Computed values

glaserite-type K3NaSe2O8 (space group P-3m1) by PBEsol (remark: doubtful) => hole mass (harmonic mean over directions) 5.682 m_e
GaAl7N8 (space group Cm) by PBEsol => hole mass (harmonic mean over directions) 0.725 m_e
cubic lead titanate by AM05 => hole mass (harmonic mean over directions) 0.419 m_e
GeSn5N8 (space group F-43m) by PBE (remark: doubtful) => hole mass (harmonic mean over directions) 0.768 m_e
Hf3ZrS4Se4 (space group P3m1), (0001) biaxial strain, ε = +2.4% by r2SCAN => hole mass (harmonic mean over directions) 0.615 m_e
Sn3GeSi2N8 (space group Imm2) by LDA => hole mass (harmonic mean over directions) 0.889 m_e
In2Ga2S3Se (space group Pm) by PBE+D3(BJ) (remark: doubtful) => hole mass (harmonic mean over directions) 0.534 m_e
K2Na3Ag3Se4 (space group Cm) by PBE (remark: doubtful) => hole mass (harmonic mean over directions) 0.846 m_e